DFT results

[r2SCAN+D3(BJ)-ATM] orthorhombic TiIr₂ [Pnma]: volume per atom = 14.5 Å³ per atom
[DFT (PBEsol)] orthorhombic Ba₂WO₅ [Pnma], +1.5% shear strain between [001] and [100]: orientationally averaged effective hole mass (harmonic average) = 4.609 m₀, E(ε) − E(0) = 0.536 meV/atom, σ_shear = 0.749 GPa
[DFT (PBEsol)] monoclinic Na₃Mn₂BiO₆ [C2], +2.25% biaxial strain in the (001) plane: volume per atom = 12.6 Å³ per atom
[MACE-MPA-0 (machine-learned potential)] tetragonal InGe₂ [I4/mmm] (remark: doubtful: it relaxed to a cell whose proportions differ from the given one's by over 8%; without LO-TO splitting): highest phonon wavenumber at q = 0 (without LO–TO splitting) = 113 cm⁻¹
[PET-MAD-S 1.6+D3(BJ) (machine-learned potential)] Hg2Mg5S4Se3 [R3m], +1.5% biaxial strain in the (11-20) plane: E(ε) − E(0) = 2.664 meV/atom, ⟨σ_∥⟩ (tension positive) = 1.175 GPa
[hybrid DFT (HSE06)] ZnSnCl6 [R-3], +3% biaxial strain in the (0001) plane: theoretical E_gap = 3.07 eV
[HISS] rhombohedral K₃Ag₃SbAs [R3m]: theoretical lowest direct bandgap = 2.011 eV, median energy of optical excitations = 3.821 eV
[DFT (PBEsol)] rhombohedral CsIBr₆ [R3̄]: theoretical E_gap = 1.56 eV
[DFT (r2SCAN)] WMoPt2 [Cmmm]: lattice parameter along the a axis = 5.432 Å, lattice parameter b = 8.283 Å, length of lattice vector c = 2.715 Å, mass density = 18.21 g cm⁻³, average nearest-neighbour interatomic distance = 2.715 Å
[hybrid DFT (HSE06)] orthorhombic RePd₅ [Cmmm], +2.4% biaxial strain in the (001) plane, other dimensions held: N(E) within ~0.2 eV of E_F = 0.637 states/eV per atom, E(ε) − E(0) = 22.53 meV/atom, ⟨σ_∥⟩ (tension positive) = 9.451 GPa
[DFT (PBEsol)] Cd2BiPSe6 [Cmc21]: volume per atom = 27.1 Å³ per atom
[DFT (PBEsol)] tetragonal Sr₂TiPtO₆ [P4/mcc]: volume per atom = 12.1 Å³ per atom
[DFT (r2SCAN)] orthorhombic Sr₂Co₂In [Immm], no spin: volume per atom = 23.2 Å³ per atom
[SG4] monoclinic Hf₂Ti₄NiSb [Pm]: N(E) within ~0.2 eV of E_F = 0.972 states/eV per atom
[hybrid DFT (HSE06)] TaMnPd6 [P4/mmm], at 10 GPa: magnetic moment per atom = 0.59 Bohr magnetons per atom
[DFT (r2SCAN)] tetragonal Sr₂Ca₂AsBiO [I4mm], +3% biaxial strain in the (110) plane (remark: doubtful): orientationally averaged effective hole mass (harmonic average) = 0.316 m₀